{"compound": "VCrB4", "space_group": "Pmmm", "method": "r²SCAN+SOC", "electronic DOS in a window of about ±0.4 eV centered on the Fermi energy [states/eV per atom]": 0.359, "largest local magnetic moment (spin contribution) [μB]": 2.081, "magnitude of the largest atomic orbital magnetic moment [μB]": 0.012}
{"compound": "In2P3N5", "space_group": "I-4m2, tetragonal", "system": "at 2 GPa", "method": "SCAN", "electronic DOS in a window of about ±0.2 eV centered on the Fermi energy [states/eV per atom]": 0.265}
{"compound": "Zn3CdSSe2Te", "space_group": "P1", "method": "DFT (PBEsol)", "conduction-band effective mass [mₑ]": 0.09}
{"compound": "NbOsBi", "space_group": "F-43m, cubic", "method": "HSE12", "mean atomic volume [Å³/atom]": 20.5}
{"compound": "Zn2Cd4SeTe5", "space_group": "P3m1, trigonal", "method": "r²SCAN+rVV10+SOC", "calculated energy band gap [eV]": 0.66}
{"compound": "Fr2MoOCl5", "space_group": "I4mm, tetragonal", "method": "hybrid DFT (HSE06)", "remark": "without LO-TO splitting", "top zone-centre optical mode [cm⁻¹]": 1015}
{"compound": "CaNi2Si", "space_group": "R-3m, rhombohedral", "method": "DFT (PBEsol)", "room-temperature resistivity [micro-ohm cm]": 9.5}
{"compound": "K2SnSeTe", "space_group": "P2_1/m, monoclinic", "method": "BLYP", "orientationally averaged effective hole mass (harmonic average) [mₑ]": 0.457}
{"compound": "Ba2MgTe2F2", "space_group": "P-4m2", "method": "PBE0", "bulk elastic modulus [GPa]": 41}
{"compound": "H4SnP2F2", "space_group": "C2/m, monoclinic", "system": "(001) biaxial strain, ε∥ = -3%, ε⊥ = 0", "method": "HSE06+D3(BJ)", "remark": "without LO-TO splitting", "top zone-centre optical mode [cm⁻¹]": 2538}
{"compound": "YGa", "space_group": "Cmcm", "system": "on the lattice of YSi", "method": "hybrid DFT (HSE06)", "frequency of the lowest Γ-point optical mode (negative values denote imaginary frequencies) [cm⁻¹]": 99.18}
{"compound": "AlBN2", "space_group": "R3m, rhombohedral", "system": "at 10 GPa", "method": "DFT-LDA", "calculated min. direct gap [eV]": 3.759}